Calculations on the reaction SiBr* + H* → HBr* + Si* on Si-terminated ZrSi2(021) (axes c < a < b) with harmonic transition-state theory on RPBE//rev-vdW-DF2 (remark: only an estimate, as no saddle converged) yield a base-10 logarithm of the per-site forward rate constant in s⁻¹ at 200 °C and unit coverages of -5.0, a base-10 logarithm of the per-site forward rate constant in s⁻¹ at 300 °C and unit coverages of -1.9, a base-10 logarithm of the per-site forward rate constant in s⁻¹ at 400 °C and unit coverages of 0.3 and a log10(k_rev/s⁻¹) at 300 °C, per site at unit coverages of 12.2.
With DFT-HSE06, we obtain for interstitial C near the polar-face SiO2/4H-SiC interfaces, model 3 (Si-face (0001) 4H-SiC/a-SiO2 interface 1, 1.3 Å on the SiO2 side, bonded to 1 O + 1 Si in the +2 state and to 1 O + 2 Si in the -2 state) (remark: one site in one model) a spin-only total magnetic moment of the supercell, charge state 0 of 0.00 μ_B, a shortest bond length of the C atom, to O, charge state 0 of 1.209 Å and a partial charge of the carbon atom from intrinsic atomic orbitals, charge state 0 of -0.12 e.
Calculations on an O atom (bonded to 1 Ga and 2 Zn; 3.98 Å from the defect) at interstitial H (charge -1; as a hydroxyl; nearest metals In at 2.5 Å, Zn at 2.7 Å, Zn at 2.7 Å, In at 3.6 Å and Ga at 3.6 Å) in low-density a-InGaZnO4 model with ρ = 4.75 g·cm⁻³ with LAK on r²SCAN geometries (remark: such values missed their lab check; a learned potential made the glass; metals trap two of the electrons, and in HSE06 such forms are almost never as stable as charge +1) yield a ¹⁷O quadrupolar coupling constant C_Q of 4.11 MHz.
With r²SCAN+rVV10, we obtain for ZnO:Cd (25 cat%), layered hexagonal structure with the layers fixed flat (pinned to the wurtzite polymorph's (0001) surface mesh, biaxial in-plane strain of -3%, cation disorder from a single Zn36Cd12O48 SQS) a unit-cell volume per cation site of 25.35 Å3, a unit-cell c/a ratio of 1.754 and a mean of the two in-plane normal stresses (positive in tension) of -10.0 GPa.
With optB88-vdW//rev-vdW-DF2, we obtain for Ni(iPr-amd)2 adsorbed on Ni/Si-terminated NiSi(111) precovered with 3.9 CH3 per nm² (1.54 nm² cell, iPr-amd: N,N'-diisopropylacetamidinate) (remark: the same calculation in rev-vdW-DF2 missed its lab check on clean surfaces; an adsorbed state may be short-lived) an adsorption energy (negative values indicate binding) of -1.52 eV.
With rev-vdW-DF2, we obtain for Al(CH3)2 at Al-terminated TiAl(110) (γ phase) precovered by 7.3 Br per nm² (surface cell area 1.37 nm²) (remark: the surface itself rearranges; the layer rearranges into a lower form than its reference; the layer has a lower arrangement that the search missed; may include a further rebuilding of the surface) a d_Al–C of the adsorbed species of 1.95 Å and a d_C–H of the adsorbed species of 1.10 Å.
With PBEsol ΔSCF on HSE06 geometries, we obtain for an O atom (bonded to 1 Ga at 1.85 Å and 2 In at 2.12 to 2.20 Å; 4.6 Å from the defect's centre; 4.6 Å into the amorphous InGaZnO4 from the interface) at an O vacancy (charge 0; 0.9 Å into the amorphous InGaZnO4 from the interface) in a stack of a-HfO2 on a-InGaZnO4 (remark: atoms' shifts narrowly missed their lab check; one small model of the interface) an O 1s chemical shift from the average binding energy in the bulk-like region of the amorphous InGaZnO4 in the absence of the defect of -0.09 eV, an O 1s core-level shift in the initial-state approximation, relative to the average for atoms inside the amorphous InGaZnO4 in the absence of the defect of 0.01 eV and a ΔBE(O 1s), final-state component, w.r.t. avg. BE inside defect-free a-InGaZnO4 of -0.10 eV.
Calculations on interstitial O near the interface of SiO2 on Si0.5Ge0.5(001) strained to Si (1.7 Å into the Si0.5Ge0.5 from interface 1, bonded to 2 Si at charge 0, bonded to 3 Si at charge -2) with DFT-HSE06 (remark: one site in one model; one charge is only metastable; its depth differs with its charge; this method missed its lab check) yield a (0/-2) charge transition level above the VBM of amorphous SiO2 of 6.41 eV and a trap level (0/-2) below EC of a-SiO2 of 1.06 eV.
With optB88-vdW//rev-vdW-DF2, we obtain for the dissociation of adsorbed SiCl4 into adsorbed SiCl3 and adsorbed Cl on the Si-terminated (110) surface of Mo3Si precovered with 7.4 Cl per nm² (surface cell area 1.35 nm²) (remark: the same calculation in rev-vdW-DF2 missed its lab check on clean surfaces' barriers; the layer rearranges into a higher form than its reference, and a lower one may exist; the clean surface's value is doubtful) a TS energy shift, covered minus clean surface, gas-referenced of 1.54 eV.
Calculations on an As dangling bond (backed by two Ga and one Al) with added SH near the interface of Al2O3 on As-terminated GaAs(001) (GaAs side of interface 2 with Al2O3 (lower GaAs(001) face, As-terminated), distance 1.0 Å) with DFT-r2SCAN (remark: one site in one model; shallow levels aren't counted; a lower structure may be missing; the passivant also bonds to other atoms) yield a charge state stable throughout the band gap of GaAs of 0.00 e.
Calculations on gold replacing gallium (AuGa) in hexagonal GaN (charge 0, spin 1, about Cs symmetry, nucleus: Ga with 4 N at 1.93 to 1.95 Å, 3.34 Å from the atom with the most spin) with DFT-HSE06 (remark: the ground state is unsure) yield a ⁶⁹Ga nuclear quadrupole coupling eQV_zz/h of 6.40 MHz, a η_EFG of 0.17, a spin density integrated over the atom's Voronoi cell of 0.001 electrons, an atomic s spin population ρs (PAW sphere) of -0.002 electrons, a p-orbital spin population in the atom's PAW sphere of -0.002 electrons and a d-projected spin magnetization within the atom's PAW sphere of 0.005 electrons.
Calculations on a vacancy–yttrium defect pair (VO–YHf) in hafnon (HfSiO4) (charge -1, atom: Hf with 7 O at 2.09 to 2.26 Å, 2.3 Å from the defect) with PBEsol ΔSCF on r²SCAN geometries (remark: such values missed their lab check, which had only other elements; the frozen core may make Hf's shifts 10 to 20% too large) yield a Hf 4f core-level binding energy shift from the defect-free crystal of -0.62 eV.